First-principles data

With DFT (PBEsol), we obtain for As1 P1 Sb2 Si2 Zn2 in P1 (P1 chemical order, 50% hetero-pairs) an average volume per atom of 23.4 A^3/atom.

Calculations on CsReCl6 in R-3m with DFT (r2SCAN) yield an average volume per atom of 31.0 A^3/atom.

With DFT (r2SCAN), we obtain for Co1 O6 Pd1 Sr1 in P312 a magnetization M of 0.33 Bohr magnetons per atom.

With DFT (PBEsol), we obtain for B2 Ga1 Lu1 O6 in R3̄ ((0001) plane strained biaxially by -1.5%) an average electron effective mass of 0.59 m_e.

With DFT (r2SCAN), we obtain for Ir1 Rh1 Si2 in P2₁/m ((010) plane strained biaxially by -0.5%) (remark: doubtful: the average over energy may be far from the value at the Fermi level itself, and can even change the other way) a density of states within about 0.2 eV of the Fermi energy of 0.334 states/eV per atom.

With DFT (PBEsol), we obtain for Rb2Si2Se5 in C2/c (-3.6% biaxial strain in the (001) plane, other dimensions held) an energy difference ΔE with respect to the unstrained lattice of 7.346 meV per atom and a mean in-plane normal stress in the tension-positive convention of -1.139 GPa.

Calculations on Co8 Ti1 in I4/mmm with PET-OMat-S (machine-learned potential) yield an E_f of -0.08 eV/atom.

Calculations on famatinite-type Cu₃AsSe₄ ((110) plane strained biaxially by +1%) with DFT (PBEsol) yield a density of states within about 0.2 eV of the Fermi energy of 0.351 states/eV per atom, an energy difference ΔE with respect to the unstrained lattice of 1.102 meV per atom and a mean in-plane normal stress in the tension-positive convention of 1.048 GPa.

Calculations on Ca3 Fe2 O9 Pb1 in P3̄m1 with DFT (r2SCAN) yield a magnetization M of 0.41 Bohr magnetons per atom.

Calculations on Y2NiZnO6 in C2/m with DFT (PBEsol) yield a density of 6.215 g/cm³, a mean nearest-neighbour distance of 1.952 Å, a unit-cell edge length a of 9.167 Å, a lattice parameter b of 5.220 Å, a unit-cell parameter c of 5.349 Å and a lattice angle β of the conventional cell of 123.8 °.

With hybrid DFT (HSE06), we obtain for Ag1 F7 In2 in R3̄m (uniaxial strain ε = -2.25% along [0001]) (remark: doubtful: two programs disagree under PBEsol) a calculated direct gap Eg,dir of 2.706 eV.

With PBEsol+DMFT, we obtain for Co4 In1 Ni1 Se8 in F4̄3m a largest screened d-shell local moment in the paramagnetic phase of 0.285 Bohr magnetons, a max. instantaneous d moment of 1.317 Bohr magnetons and a quasiparticle mass enhancement factor m*/mb of 1.380.